Simulation summary

Compound	Symmetry	System	Theory	Remark	Result
4H-SiC	-	Mo-for-Si substitution (Mo_Si), 4H polytype, charge -1, spin 3/2, on the quasi-cubic site of Si, about Cs symmetry, nucleus: Mo with 4 C at 2.05 to 2.09 Å, part of the defect and with the most spin	hybrid DFT (HSE06)	not checked against measurements	eQV_zz/h for ⁹⁵Mo 7.59 MHz; asymmetry parameter η 0.39
beta-Ga2O3	#12	Mo-for-Ga substitution (Mo_Ga), charge 0, spin 3/2, on the Ga site with 6 O at a mean 2.00 Å, about Cs symmetry, nucleus: Mo with 6 O at 2.06 to 2.13 Å, part of the defect and with the most spin	DD-PBE0 on HSE06 geometries	not checked against measurements	eQV_zz/h for ⁹⁵Mo -2.55 MHz